Calculated properties

Mo adatom on monolayer WS2, biaxial tensile strain ε = 3%, single-adatom limit by r²SCAN+rVV10 (remark: this method missed its lab check on metal adatoms; one such structure, met by chance) => E_ad from the free atom, after surface incorporation or rearrangement -1.987 eV
NH2 on F-precovered Ir(211) (12.8 F/nm²), 1.09 nm² cell by RPBE//rev-vdW-DF2 (remark: the same calculation in rev-vdW-DF2 missed its lab check on clean surfaces; the layer rearranges into a higher form than its reference, and a lower one may exist) => E_f (vs. NH3(g), H2(g)) -0.03 eV, change in adsorbate binding energy from the clean surface (positive = weakened, negative = strengthened) 0.80 eV
O_i defect in amorphous In-Ga-Zn oxide, cation ratio In:Ga:Zn = 2:1:1, Fermi level at the conduction band minimum, against ½O2 by DD-PBE0 (remark: a learned potential made the glass; not checked against measurements, and a related check on crystals missed) => std. dev. of formation energy over sites, q = -2 0.34 eV
α-cristobalite SiO2(101) with 4.9 F per nm², ligand transfer F* + PCl3 → Cl* + PFCl2, which hands Cl to a top Si atom (originally bonded to 3 O and 1 F), 1.63 nm² cell by HSE06-D3(BJ)//r²SCAN+rVV10 (remark: not checked against measurements) => initial-state adsorption energy E_ads (negative values indicate binding) -0.40 eV, reaction energy at infinite separation of both reactants and products 0.19 eV, energy of the adsorbed product state with respect to the separated reactants -0.07 eV, E_des of the gaseous product 0.26 eV
hydroxyl-terminated bixbyite In2O3(111) with 3.4 bridging OH groups per square nanometer, surface In atom (bonded to 5 O, and to N of the adsorbate; 1.3 Å below the adsorbate-free surface's top heavy atom) beside the adsorbed product of the step O-H* + SiH2(NEt2)2 → O-SiH2(NEt2)* + HNEt2, coverage 0.56 per nm² by PBEsol ΔSCF on r²SCAN+rVV10 geometries (remark: its lab check passed, but had no case like this; its calibration, in a metal, may not carry over; the product may have lower forms) => E_B(In 3d5/2) (adsorbate-free surface E_vac = 0, calibrated to one experimental line) 448.36 eV
amorphous In-Ga oxide (In:Ga = 3:1), Ga atom (bonded to 4 O; 3.59 Å from the defect) at two interstitial H from a split H2 (charge 0; as one H on metal and a hydroxyl; the metals nearest to either H are In at 1.9 Å, In at 2.4 Å, Ga at 2.4 Å, In at 2.5 Å and In at 2.9 Å) by r²SCAN (remark: not checked against measurements; a learned potential made the glass; with the core hole its sign may differ) => initial-state Ga 1s core-level shift (CLS) from the mean Ga binding energy in the defect-free film -0.05 eV, Ga 1s BE shift (initial state only, same atom, defective minus pristine) -0.01 eV
tungsten cluster (n = 3) on a bare monoclinic-phase ZrO2(-111) substrate, lowest form found, unreacted with the surface by r²SCAN+rVV10 (remark: this method missed its lab check; rests on an intact structure that is metastable against reacting with the surface) => island binding energy per atom with respect to well-separated adatoms (> 0 if bound) 2.21 eV, adatom detachment energy (one atom, final state an isolated adatom) 3.65 eV, energy per atom relative to the bulk metal 3.70 eV, cluster binding energy per atom with respect to atoms in vacuum (> 0 if bound) 4.65 eV
W/o-HfO2/W stack in short circuit ((001)-oriented Pca2_1 film, (110)-oriented metal), 8 cation planes thick, bcc W strained to fit the film, abrupt single-domain model, polarization counted from cubic fluorite, with 1/2 O added and 1/2 H added for each outermost cation at its top interface, polarized away from the top interface by TASK on r²SCAN+rVV10 geometries (remark: the same calculation in HSE06 missed its lab check) => electron injection barrier at the electrode from which the polarization points away 2.59 eV, electron barrier height for polarization directed toward the interface 2.87 eV, hole Schottky barrier height with polarization pointing away from the interface 3.25 eV, p-type Schottky barrier with polarisation pointing towards the interface 2.97 eV
amorphous In-Ga-Zn oxide (In:Ga:Zn = 1:3:2), O atom (bonded to 2 In, 1 Ga and 1 Zn; 3.36 Å from the defect) at interstitial H (charge -1; as H on metal; nearest metals Zn at 1.6 Å, Ga at 1.9 Å, Ga at 2.7 Å, Zn at 2.7 Å and Zn at 3.6 Å) by LAK on r²SCAN geometries (remark: such values missed their lab check; a learned potential made the glass; usually not the lowest form at this charge) => NQCC C_Q for ¹⁷O 3.19 MHz
hexagonal wurtzite ZnO(0001) slab between the Ti-terminated (111) surfaces of two TiC electrodes shorted together, 8 cation planes thick, rock-salt TiC strained to fit the film, single domain by RPBE on r²SCAN+rVV10 geometries (remark: the same calculation in r2SCAN+rVV10 missed its lab check; the electrode is strained by up to 5.7%; an interface reacted; sensitive to the k-mesh; a band edge is near the Fermi level in r2SCAN+rVV10, so carriers may spill into the film; includes any change in the interface's bonding) => switching-induced shift of the electron injection barrier (P away from minus toward the electrode) -1.42 eV
gaseous BH3(PMe3), name: trihydrido(trimethylphosphine)boron by G0W0@ωB97X-D3(BJ)//ωB97X-D3(BJ) (remark: not checked against measurements) => electron binding energy of occupied level 10, numbered downward from the highest with degenerate levels taken together 23.2 eV, electron binding energy of occupied level 11, numbered downward from the highest with degenerate levels taken together 25.1 eV
bilayer of GaSe-type Ga2SeTe (Te-Ga-Ga-Se from the bottom) on SnSe2 in AbC AbbA stacking, sites lettered from the bottom, anions in capitals, strained to a common lattice by rev-vdW-DF2 (remark: not checked against measurements; rough, as the gap is nearly or fully closed) => VBM relative to the vacuum level above -5.444 eV, CBM vs. vacuum (top surface) -5.445 eV